- hafnium diboride (HfB2) in P6/mmm, added Re atom, kick-out configuration on an B site: r²SCAN magnetic moment of Re 0 μB, relaxation volume 32.3 Å³, shortest Re-B distance 2.01 Å
- a-Si:H (10% H, H12Si108 cell), reaction Si-Si + CH3OH → Si-OCH3 + H-Si of one molecule with one Si-Si bond, lowest obtained in a survey of bonds of the same type: r2SCAN+rVV10 (remark: this method missed its lab check on reaction energies; a learned potential made the glass; some cells of the glass have a lower form; includes a settling of the glass itself) reaction energy (from the free gas and the empty glass, negative if favourable) -2.04 eV
- wurtzite AlN in P63mc, Zn on Al's site next to interstitial H, net spin 1 μB at charge +1 and 0 μB at charge 0: HSE06 (remark: such values missed their lab check) effective phonon energy (charge +1, along the +1/0 configuration coordinate) 38 meV, relaxation energy (charge 0, from the geometry of charge +1) 0.59 eV, Huang Rhys factor (charge 0, from the geometry of charge +1) 10, effective phonon energy (charge 0, along the +1/0 configuration coordinate) 46 meV, emission width at 0 K (electron capture at charge +1) 0.49 eV
- w-GaN:Lu with Lu at 33.3% of cation sites, (0001) epitaxial film, -3% biaxial strain, alloy modeled by one Ga32Lu16N48 SQS, polarization reversal of 48 formula units along the lowest path found without constraints: HSE06 on r2SCAN+rVV10 geometries (remark: not checked against measurements) switching barrier 60.7 meV per formula unit
- a-InGaZnO (In:Ga:Zn = 1:1:2), O atom (bonded to 2 In and 2 Zn; 3.62 Å from the defect) at interstitial H (charge +1; as a hydroxyl; nearest metals Zn at 2.4 Å, In at 2.6 Å, In at 2.7 Å, Zn at 2.9 Å and Zn at 3.0 Å): r²SCAN (remark: such values missed their lab check; a learned potential made the glass) quadrupole coupling C_Q of ¹⁷O 1.56 MHz, field-gradient asymmetry η 0.80
- β-ZrF4 (100) surface, ligand transfer F* + SiCl4 → Cl* + SiFCl3, which hands Cl to a top Zr atom (originally bonded to 6 F; already with 2 Cl in place of as many F), cell area 1.54 nm²: ωB97M-V//r2SCAN+rVV10 (remark: r2SCAN+rVV10 missed its lab check on barriers) activation barrier (from the adsorbed state) 1.60 eV, transition-state energy (relative to the separated reactants) 1.02 eV, reverse barrier (from the adsorbed products) 0.74 eV
- bare monoclinic WO3 (001) slab, band of the Mo-O stretch of O bonded to Mo (one mode per cell) at the reacting site after the step MoO2Cl2 → MoO2Cl* + Cl*, simulation cell of 1.1 nm²: PBEsol (remark: not checked against measurements; the product may have lower forms; rough, from few k-points) infrared intensity (per cell, summed over both in-plane directions) 120 km/mol
- clean (10-10) face of GaN, reaction NH3(g) → NH2* + H* (dissociative adsorption; NH2 goes to the Sc atom and H to the N atom) at two bonded surface atoms (bare Sc and bare N), surface supercell of 1.32 nm²: rev-vdW-DF2//r2SCAN+rVV10 (remark: r2SCAN+rVV10 missed its lab check on barriers) activation barrier (from the adsorbed state) 0.75 eV, transition-state energy (relative to the separated reactants) -0.72 eV, reverse barrier 0.94 eV
- Si2N2O in Cmc21, P on Si's site, net spin 0 μB at charge -1 and 1 μB at charge -2: HISS (remark: it has rearranged away from the named sites; one charge is never the lowest (negative U); this method missed its lab check) transition level above valence band (-1/-2) 6.93 eV, transition level below conduction band (-1/-2) 0.50 eV
- amorphous InGaZnO4, reaction In-O + H2S → In-SH + H-O of one molecule with one In-O bond, lowest found in a search over such bonds: r2SCAN+rVV10 (remark: this method missed its lab check on reaction energies; a learned potential made the glass; the search is unsure in glasses with a metal; the attacked bond doesn't fully break) reaction energy (from the free gas and the empty glass, negative if favourable) -0.43 eV
- single Cr atom adsorbed on monolayer 1T-PtSe2: PBEsol (remark: the same calculation in r2SCAN+rVV10 missed its lab check on metal adatoms; a closer site of lower spin may have been missed) adsorption energy from the free atom (negative if bound) -1.957 eV
- hydroxylated (-111) surface of monoclinic HfO2 with 2.3 terminal OH/nm² and 2.3 bridging OH/nm², band of the Hf-O stretch of O bonded to Hf and Mo (mixed with the Mo-O stretch of O bonded to three Hf and Mo; the higher in wavenumber of 2 such; one mode per cell) at the reacting site after the step O-MoO2Cl* + H2O → O-MoO2(OH)* + HCl (earlier: MoO2Cl2 binds at O-H and loses Cl as HCl), simulation cell of 1.3 nm²: r2SCAN+rVV10 (remark: the product may have lower forms) mean length of the stretching bonds 2.190 Å, Cartesian force constant between the bond's two atoms (along the bond) 3.0 eV/Å², share of the named motion in the band 41 %